Computed values

Task: estimate the DFT-HSE06 result for RaCo$_2$F$_6$ (Fm$\bar{3}$m).
Answer: calculated minimum direct band gap 5.08 eV, mass density 5.54 g/cm³ and ΔE vs. competing phases 32 meV/atom

Task: estimate the r²SCAN+U result for Ca$_{14}$Ti$_{13}$H$_2$O$_{39}$ (Pm).
Answer: mass density 3.81 g/cm³ and ΔE vs. competing phases 30 meV/atom

Task: estimate the DFT-HSE06 result for Sc$_7$RhO$_{12}$ (C2/c).
Answer: calculated bandgap 3.53 eV

Q: What does DFT-r2SCAN give for CaZrSb$_2$ (P$\bar{3}$m1)?
A: The incompressibility is 58 GPa.

Task: estimate the r²SCAN+rVV10 result for the (11-20) surface of Cd4ZnSe5 (R3m).
Answer: valence band maximum below the vacuum level 5.96 eV

Task: estimate the DFT-r2SCAN result for the Ce$_4$PdO$_9$(133) surface (Fmmm) (remark: with the H2O split).
Answer: H$_2$O adsorption energy (ΔE$_{ads}$) at a cationic metal or metalloid center -1.52 eV and H$_2$O adsorption energy minus NH$_3$ adsorption energy on a metal/metalloid cation 0.40 eV

Task: estimate the r²SCAN+rVV10 result for Ba$_2$Ta$_2$O$_7$ (Cmcm).
Answer: total magnetic moment per atom 0.00 μB/atom

Q: What does DFT-r2SCAN give for trigonal KTi13Ta3C11O8 (P3m1, #156)?
A: The average surface energy of the equilibrium crystal shape is 0.51 J m⁻², the Wulff area ratio A$_{hkl}$/A$_{total}$ for the dominant form is 70 %, the Wulff shape flatness is 5.65, the equilibrium crystal shape (ECS) elongation is 1, the equilibrium morphology sphericity is 0.55 and the E$_{form}$ (5 nm NP) is -1.610 eV per atom.

Q: What does DFT-r2SCAN give for the SrBeF$_4$(120) surface (P2$_1$/c)?
A: The specific surface energy is 0.50 J m⁻².

Q: What does HSEsol give for Ag$_{15}$Mg$_8$InGe$_8$Se$_{32}$ (P2)?
A: The V/N is 25.3 Å3/atom.

Task: estimate the RPBE result for the LiMg$_2$Cu$_3$(0001) surface (P6$_3$/mmc).
Answer: RPBE-calculated adsorption energy E$_{ads}$ for CO -0.27 eV

Task: estimate the G₀W₀@r²SCAN (with r²SCAN's spin-orbit coupling added) result for KBa$_3$Ga$_5$Se$_{10}$Cl$_2$ (P1).
Answer: calculated min. direct gap (G0W0, incl. SOC) 3.93 eV and calculated minimum direct gap minus fundamental gap from G0W0 with spin-orbit coupling 0.04 eV

Task: estimate the DFT-r2SCAN result for the (112) surface of Cs4KSnWO3F9 (Pm).
Answer: specific surface energy 0.25 J m⁻²

Q: What does DFT-r2SCAN give for RuSiAsP (Pnma)?
A: The calculated minimum direct band gap is 1.13 eV.

Task: estimate the r²SCAN+rVV10 result for SnBiSbTe (R3m).
Answer: V/N 32.6 Å3/atom

Q: What does r²SCAN+U give for Li$_2$FeAlO$_4$ (Pc)?
A: The largest atom-resolved magnetic moment is 3.74 Bohr magnetons and the energy gain of the FM state over the most stable alternative spin configuration is -145 meV per magnetic atom.

Task: estimate the DFT-PBEsol result for La$_2$NiZn$_2$ (Cmcm).
Answer: mass density 7.10 g/cm³, ΔE vs. competing phases 50 meV/atom and electronic density of states at the Fermi level N(E$_F$) 0.92 per eV per atom

Q: What does DFT-HSE06 give for Ca$_3$InAs$_3$ (Pnma)?
A: The calculated minimum direct band gap is 1.36 eV.

Q: What does DFT-r2SCAN give for orthorhombic RhPdAuIn2 (511) (Cmmm) (remark: on (511), nearest to Rh)?
A: The dissociative adsorption barrier of gas-phase H$_2$ (r2SCAN) is 0.04 eV.

Task: estimate the DFT-r2SCAN result for the IrPt$_3$Sb$_4$(10$\bar{1}$3) surface (P$\bar{3}$m1).
Answer: vacuum work function 4.79 eV

Task: estimate the r²SCAN+rVV10 result for Mo$_9$S$_2$ (I4/mmm).
Answer: mass density 8.80 g/cm³, ΔE vs. competing phases 139 meV/atom, cohesive energy 5.60 eV per atom and electronic density of states at the Fermi level N(E$_F$) 0.65 per eV per atom

Q: What does DFT-r2SCAN give for the CaPd$_3$Se$_4$(211) surface (Pm$\bar{3}$n)?
A: The vacuum work function is 5.35 eV.

Q: What does DFT-PBEsol give for Hf$_4$Ta$_2$TlB$_8$Bi (Imm2)?
A: The formation energy is -0.77 eV per atom.

Task: estimate the DFT-r2SCAN result for SrTi3O7 (Cm).
Answer: incompressibility 153 GPa

Task: estimate the DFT-r2SCAN result for CsRb2 (Fd-3m).
Answer: V/N 107.4 Å3/atom

Task: estimate the r²SCAN+D4 result for GeSi$_4$H$_2$ (P$\bar{3}$m1).
Answer: V/N 18.0 Å3/atom

Q: What does DFT-r2SCAN give for CdGa$_2$GeAs$_4$ (I$\bar{4}$2m)?
A: The formation energy is -0.29 eV per atom.

Task: estimate the a hydrogen-like model (on r²SCAN's band mass) result for an interstitial H atom in β-Ga$_2$O$_3$ (remark: a hydrogen-like estimate).
Answer: distance of the deepest charge transition level from the closer band edge, calculated with HSE06 0.03 eV and HSE06 donor ionisation energy of interstitial hydrogen (level below E$_C$) 0.03 eV

Q: What does DFT-r2SCAN give for the AgTaO$_3$(10$\bar{1}$) surface (C2/m)?
A: The specific surface energy is 0.70 J m⁻².

Q: What does r²SCAN+rVV10 give for Be$_4$As$_2$O (I$\bar{4}$2d)?
A: The total magnetic moment per atom is 0.00 μB/atom.

Task: estimate the the study of adsorption in HSE06 (starting from r²SCAN's structures) result for the fluorite CeO$_2$(111) surface.
Answer: adsorption energy E$_{ads}$ of H$_2$O calculated with the HSE06 hybrid functional -0.52 eV

Q: What does DFT-r2SCAN give for Co$_{15}$Ni$_2$Sn (P4/nmm) (remark: the magnetic order is undecided)?
A: The total magnetic moment per atom is 1.54 μB/atom.